Calculated properties

Be at an Zr site in a-ZrB2, site-averaged by DFT-r2SCAN (remark: a learned potential made the glass) -> magnetic moment of Be 0 Bohr magnetons, distance between Be and the closest atom 1.95 Å
monoclinic ZrO2 (P21/c), N on O's site next to Ti on Zr's site, charge +2, at a 3-fold site of O, C1 symmetry, local vibrational mode: the only one, mainly a stretch of O-N by DFT-r2SCAN -> mode kinetic energy fraction on the defect N 0.54, fractional contribution to the kinetic energy of the mode from one oxygen atom located 1.37 Å from the defect nitrogen 0.45
amorphous gallium zinc oxide (Ga:Zn = 1:2 in atomic ratio) with interstitial oxygen, at a site where it rests at charge 0 as a peroxide ion, with O bonded to Zn at 1.97 Å, Zn at 2.04 Å, Zn at 2.20 Å, and O bonded to Zn at 2.01 Å, Ga at 2.20 Å, Zn at 2.50 Å by HSE06 (relaxed in HSE06) (remark: a learned potential made the glass; not checked against measurements, and a related check on crystals missed; one site in one model) -> E_c − ε(1-/2-) 1.58 eV, ε(0/2-) − E_v 1.72 eV, ε(1-/2-) − E_v 1.25 eV
gaseous Se(OH), name: hydroxoselenium by binary-encounter-Bethe (BEB) theory on Hartree-Fock orbitals with an ωB97M-V threshold (remark: this method missed its lab check) -> peak electron-impact TICS 5.68 Å²
W on a Ni site at the Σ5 (210)[001] symmetric tilt grain boundary of CaF2-type NiSi2, area per solute atom of 1.30 nm² by DFT-PBEsol (remark: not checked against measurements; the cut leaves faces that lie above the crystal's plain ones) -> Rice-Wang change in cleavage work per impurity atom (negative when embrittling), impurity left in place on cleavage 1.24 eV
bilayer of GaSe-type Ga2SSe (Se-Ga-Ga-S from the bottom) on GaS in AbbA CaaC stacking, site order bottom to top, uppercase = anion, coherently strained layers by r2SCAN+rVV10 (remark: not checked against measurements) -> E_VBM − E_vac (top-side vacuum, k at 0.17 of Γ→K) -6.216 eV, share of the VBM partial charge density in layer 1 from the bottom 39 %, share of the VBM partial charge density in layer 2 from the bottom 61 %, E_CBM at M w.r.t. the vacuum above the top surface -4.011 eV, share of the CBM partial charge density in layer 1 from the bottom 86 %, share of the CBM partial charge density in layer 2 from the bottom 14 %
amorphous SiO2 structure of typical density obtained via bond-switching moves, reaction Si-O + H2 → Si-H + H-O of one molecule with one Si-O bond, in the pre-reactive complex for attack at Si in 4-fold O coordination, at a typical 1.62 Å bond to a leaving O that links 2 Si at an angle of 127° by r2SCAN+rVV10 (remark: the glass is a bond-switching model) -> QTAIM charge of the attacked Si center 3.26 e, Bader charge of the leaving oxygen -1.64 e, net Bader charge on the reacting molecule's attacking H 0.00 e, net atomic charge of the transferred H from Bader analysis 0.00 e
hydrogen transfer from adsorbed COH to the Si-terminated HfSi(210) surface (b < c < a setting) to form adsorbed CO by harmonic transition-state theory on r2SCAN+rVV10//rev-vdW-DF2 (remark: the same calculation in rev-vdW-DF2 missed its lab check on barriers) -> log₁₀ of the forward rate constant k_f (s⁻¹) at 200 °C 7.6, log₁₀ of the forward rate constant k_f (s⁻¹) at 300 °C 8.6, log₁₀ of the forward rate constant k_f (s⁻¹) at 400 °C 9.3, common logarithm of the rate constant of the back reaction in s⁻¹ per site, at 300 °C and unit coverages 0.8
W(110) (clean surface), O atom (bonded to C, and to W of the surface; one of 2 alike) of intact adsorbed tricarbonyl(1,3-cyclohexadiene)ruthenium, 0.88 nm⁻² coverage by r2SCAN ΔSCF on r2SCAN+rVV10 geometries (remark: not checked against measurements; partly dissociated, with a bond stretched by over 18%) -> core-level O 1s binding-energy shift (relative to O bonded to C in gaseous Ru(chd)(CO)3, after adding the adsorbate-free surface's work function) -3.53 eV, initial-state part of the O 1s shift (relative to O bonded to C in gaseous Ru(chd)(CO)3, after adding the adsorbate-free surface's work function) -0.39 eV, final-state (screening) part of the O 1s shift (relative to O bonded to C in gaseous Ru(chd)(CO)3, after adding the adsorbate-free surface's work function) -3.14 eV
HfSiO4 (I41/amd), Ti on Hf's site, charge -2, spin 1, about Cs symmetry, nucleus: Si with 4 O at 1.60 to 1.63 Å, 3.53 Å from the atom with the most spin by DD-PBE0 on HSE06 geometries (remark: the isotropic part lacks core polarization) -> isotropic ²⁹Si hyperfine parameter A_iso -3.46 MHz, anisotropic ²⁹Si hyperfine constant b (A∥ = a + 2b) 0.36 MHz
boron and gadolinium co-doped AlN, hexagonal BN-like polymorph with planarity enforced, 12.5% and 12.5% of cation sites respectively, zero stress, one Al36B6Gd6N48 special quasirandom structure (SQS) by DFT-PBEsol (remark: not checked against measurements) -> lattice constant a 3.398 Å, lattice parameter c 4.258 Å
Zn adatom on Rh(111) precovered with 15.9 Zn atoms per nm², surface cell area 1.57 nm² by RPBE//rev-vdW-DF2 (remark: the same calculation in rev-vdW-DF2 missed its lab check on clean surfaces; the clean surface's cell may differ in width) -> adsorption energy penalty vs. the clean surface (positive = weaker binding) 1.15 eV
amorphous GaZnO_x (Ga/Zn = 5/1), O atom (bonded to 3 Ga; 3.74 Å from the defect) at interstitial H (charge -1; as H on metal; nearest metals Ga at 1.5 Å, Zn at 2.0 Å, Ga at 3.0 Å, Ga at 3.3 Å and Ga at 3.3 Å) by LAK on r2SCAN geometries (remark: such values missed their lab check; a learned potential made the glass; usually not the lowest form at this charge; includes a lasting rearrangement of the glass) -> electric quadrupole coupling constant C_Q of the O-17 nucleus 4.90 MHz
amorphous GaZnO_x (Ga/Zn = 1/5), O atom (bonded to 3 Ga; 2.86 Å from the defect) at an O vacancy (charge 0; the missing O was bonded to 1 Ga and 3 Zn; nearest metals Ga at 1.6 Å, Zn at 1.7 Å, Zn at 2.6 Å, Zn at 2.8 Å and Ga at 3.2 Å) by DFT-r2SCAN (remark: not checked against measurements; a learned potential made the glass; with the core hole its sign may differ) -> initial-state O 1s core-level shift (CLS) from the mean O binding energy in the defect-free film 0.02 eV, defect-induced initial-state shift in the O 1s binding energy of the same atom -0.23 eV
a-In–Ga–Zn–O with cation ratio In:Ga:Zn = 4:2:3, Zn atom (bonded to 4 O; 3.77 Å from the defect) at an O vacancy holding one H (charge -1; as H on metal; the missing O was bonded to 1 In, 1 Ga and 2 Zn; nearest metals Ga at 1.7 Å, Zn at 1.9 Å, Zn at 1.9 Å, In at 2.6 Å and Ga at 3.2 Å) by LAK on r2SCAN geometries (remark: such values missed their lab check; a learned potential made the glass; metals trap two of the electrons, and in HSE06 such forms are almost never as stable as charge +1) -> ⁶⁷Zn quadrupolar coupling constant C_Q -19.4 MHz
LaF3(s) (P-3c1), etch reaction LaF3(s) + NH3(g) → LaF2(NH2)(g) + HF(g) by RPBE//r2SCAN+rVV10 (remark: only r2SCAN+rVV10 has a lab check's verdict) -> overall reaction energy, normalised to the number of atoms removed 3.92 eV
wz-AlN:Be,Zr with 4.17% Be and 4.17% Zr as percentages of all cation sites, stress-free, single Al44Be2Zr2N48 special quasirandom structure, collective polarization reversal through the hexagonal-BN-like intermediate by DFT (LDA) (remark: the same calculation in r2SCAN+rVV10 missed its lab check; real films switch at far lower fields) -> intrinsic E_c from the steepest slope of the path (forward) 23.5 MV/cm, intrinsic E_c from the steepest slope of the path (backward) 23.8 MV/cm
the aqueous cleavage of the Ge-Si bond of Ge(OH)F2-SiH3 (a cluster model of SiGe) by OH⁻, 3 further explicit waters, etchant at 1 mol/L, associative path by B3LYP-D4/C-PCM (remark: this method missed its lab check; ωB97M-V's barriers for Ge and SiGe are far above those from measured etch rates) -> ΔG at 25 °C from the lower to the upper of the two points defining the ωB97M-V barrier 168.6 kJ/mol
reaction Ti(CH3CH(CH3)O)* → Ti* + CH3CH(CH3)O* on Si/Ti-terminated C54-TiSi2(131) (axes a < b < c) by harmonic transition-state theory on RPBE//rev-vdW-DF2 -> log₁₀ of the forward rate constant k_f (s⁻¹) at 200 °C 6.8, log₁₀ of the forward rate constant k_f (s⁻¹) at 300 °C 7.9, log₁₀ of the forward rate constant k_f (s⁻¹) at 400 °C 8.6, common logarithm of the rate constant of the back reaction in s⁻¹ per site, at 300 °C and unit coverages 12.2
a-In–Ga–Zn–O with cation ratio In:Ga:Zn = 4:1:1, Zn atom (bonded to 3 O; to 4 O without the defect; 1.69 Å from the defect) at an O vacancy (charge 0; the missing O was bonded to 2 In, 1 Ga and 1 Zn; nearest metals Zn at 1.7 Å, Ga at 1.7 Å, In at 2.4 Å, In at 2.4 Å and Ga at 3.3 Å) by HSE06 on r2SCAN geometries (remark: such values missed their lab check; a learned potential made the glass; the sign means little, as η is near 1) -> ⁶⁷Zn quadrupolar coupling constant C_Q 21.8 MHz
reaction Si3H8* → SiH3SiHSiH3* + H* on Si-terminated MnP-type RhSi(011) (axes b < a < c) precovered with 4.4 PF3 per nm², surface cell area 1.58 nm² by optB88-vdW//rev-vdW-DF2 (remark: not checked against measurements; it may split as it lands; an adsorbed state may be short-lived) -> energy change of the surface reaction, each species adsorbed on its own 0.18 eV
a-In–Ga–Zn–O with cation ratio In:Ga:Zn = 2:1:3, O atom (bonded to 2 In and 2 Zn; 3.90 Å from the defect) at interstitial H (charge -1; as a hydroxyl; nearest metals Zn at 2.5 Å, Ga at 2.7 Å, Zn at 2.7 Å, In at 2.9 Å and In at 2.9 Å) by DFT-r2SCAN (remark: not checked against measurements; a learned potential made the glass; it may ionize in a larger cell; metals trap two of the electrons, and in HSE06 such forms are almost never as stable as charge +1; includes a lasting rearrangement of the glass; without the cell's charged background, about 0.2 eV higher per unit of positive charge; with the core hole its sign may differ) -> initial-state O 1s core-level shift (CLS) from the mean O binding energy in the defect-free film 0.09 eV, defect-induced initial-state shift in the O 1s binding energy of the same atom 0.25 eV
Ir(111) (clean surface), surface Ir atom (bonded to 9 Ir, and to N of the adsorbate; 0.1 Å above the adsorbate-free surface's top heavy atom) beside intact adsorbed HNEt2, 0.98 nm⁻² coverage by r2SCAN ΔSCF on r2SCAN+rVV10 geometries (remark: its lab check passed, but had no case like this) -> Ir 4f7/2 binding energy (referenced to the Fermi level, calibrated to one measured line) 60.67 eV, XPS chemical shift of Ir 4f7/2 from the substrate component -0.14 eV, Ir 4f7/2 BE shift from the substrate line (initial-state part only) -0.24 eV, Ir 4f7/2 final-state shift vs. the substrate line 0.10 eV
cubic Sc2O3 (Ia-3), F_{O}–N_{O}, lowest formation energy configuration for each q by DD-r2SCAN (remark: not checked against measurements) -> lowest principal value of the force dipole tensor at defect charge q = 0 (positive when it dilates the crystal) 2.8 eV, second-largest principal component of the elastic dipole tensor for charge state 0 (positive if the defect expands the lattice) 3.7 eV, highest principal component of the elastic dipole tensor, P_max (charge state 0, positive for expansion of the host) 5.5 eV
amorphous In-Ga-Zn oxide (In:Ga:Zn = 2:3:1), O atom (bonded to 1 In, 2 Ga and 1 Zn; 3.07 Å from the defect) at an O vacancy holding two H (charge +2; as one H on metal and a hydroxyl; the missing O was bonded to 1 In and 2 Ga; nearest metals Ga at 1.9 Å, In at 1.9 Å, Ga at 3.1 Å, Ga at 3.2 Å and Ga at 3.6 Å) by DFT-r2SCAN (remark: such values missed their lab check; a learned potential made the glass; includes a lasting rearrangement of the glass) -> electric quadrupole coupling constant C_Q of the O-17 nucleus 3.68 MHz, electric-field-gradient (EFG) asymmetry η 0.28
fully NH-covered TiN(111), with NH on the N sites that continue the bulk lattice, adsorbed product of the step N-H* + TiF4 → N-TiF3* + HF, 1.08 nm⁻² coverage by r2SCAN on r2SCAN+rVV10 geometries (remark: an idealized termination; the product may have lower forms) -> adsorbate-modified work function 3.82 eV
MFM capacitor at V = 0 (film: Pca21 Hf0.5Zr0.5O2 (001), both electrodes: W (110)), 8 cation planes thick, ordered alloy, bcc W strained to fit the film, abrupt single-domain model, polarization counted from cubic fluorite, with 1/2 O removed and 1/2 N added for each outermost cation at its top interface, polarized toward the top interface by TASK on r2SCAN+rVV10 geometries (remark: not checked against measurements) -> internal electric field along the film normal (positive along the polarization) -1.3 MV/cm
gas-phase abstraction Pt(MeCp)(CH3)3 + O → Pt(MeCp)(CH2)(CH3)2 + OH by transition-state theory with Eckart tunneling on PW6B95-D3(BJ)//ωB97X-D3(BJ) (remark: not checked against measurements) -> log10 k at 100 °C (high-pressure limit, k in cm³ molecule⁻¹ s⁻¹) -10.9, log10 k at 200 °C (high-pressure limit, k in cm³ molecule⁻¹ s⁻¹) -11.2, log10 k at 300 °C (high-pressure limit, k in cm³ molecule⁻¹ s⁻¹) -11.3, log10 k at 400 °C (high-pressure limit, k in cm³ molecule⁻¹ s⁻¹) -11.4
chlorine incorporated in place of oxygen in an amorphous In-Zn-O network (In-to-Zn ratio of 1 to 3), O site, d(O–Zn) = 1.95, 1.98, 2.01 Å and d(O–In) = 2.22 Å in the defect-free cell by HISS (remark: a learned potential made the glass; not checked against measurements; one site in one model) -> Fermi level, counted upwards from the conduction band minimum, at which the ion takes two electrons and parts into a neutral O vacancy and a distant ion (charge +1) 0.68 eV
amorphous InGaO_x (In/Ga = 3/1), O atom (bonded to 4 In; 3.38 Å from the defect) at interstitial H (charge +1; as a hydroxyl; nearest metals In at 2.4 Å, In at 2.4 Å, In at 2.8 Å, In at 2.9 Å and In at 2.9 Å) by DFT-r2SCAN (remark: such values missed their lab check; a learned potential made the glass) -> electric quadrupole coupling constant C_Q of the O-17 nucleus -1.74 MHz, electric-field-gradient (EFG) asymmetry η 0.89
cubic AlSb, W_{Al}, 1 × 10^20 defects per cm^3, each with charge +1 and 2 unpaired electrons, no phonon scattering by free carriers by PBEsol (partly with r2SCAN force constants) + T-matrix and Boltzmann transport (remark: the same calculation in r2SCAN missed its lab check on dopants that give free carriers; the defect's scattering is probably a little low; leaves out scattering by the defect's spin or reorientation) -> lattice thermal conductivity κ_L at 200 K 23.4 W/(m K), lattice thermal conductivity κ_L at 400 K 13.9 W/(m K), lattice thermal conductivity κ_L at 600 K 9.91 W/(m K)
hydroxylated α-Al2O3(0001) slab bearing 15.3 bridging OH per square nanometer of surface, band of the symmetric Al-C stretch of CH3 bonded to Al (3 modes per cell) at the reacting site after the step O-SiMe3* + Al2Me6 → O-Al2Me5* + SiMe4 (earlier: SiMe3(NMe2) binds at O-H and loses NMe2 as HNMe2), cell area 1.4 nm² by DFT-PBEsol (remark: such values missed their lab check in r2SCAN+rVV10; the product may have lower forms; less sure, as it couples to atoms that were held) -> intensity-weighted average harmonic wavenumber 505 1/cm